With hybrid DFT (HSE06), we obtain for Rb3Ag3Sb2 [R-3m, no. 166] (on the lattice of Cs3Ag3Sb2) a calculated direct gap E_g,dir of 1.824 eV.
Calculations on GaAl2N3 [Imm2, no. 44] with DFT (r2SCAN) yield an average volume per atom of 11 Å^3/atom.
Calculations on Nb4TaCN4 [P-6m2, no. 187] with DFT (r2SCAN) yield a crystal density of 9.403 g cm⁻³, an average nearest-neighbor distance of 2.219 Å, a lattice constant a of 2.969 Å, a unit-cell edge length c of 14.36 Å and an average distance from the Ta site to its 6 nearest neighbors of 2.223 Å.
With DFT (PBEsol), we obtain for AuSbO4 [I-4] (remark: doubtful: two programs disagree under PBEsol) a hole conductivity effective mass (directional harmonic mean) of 2.302 m_0.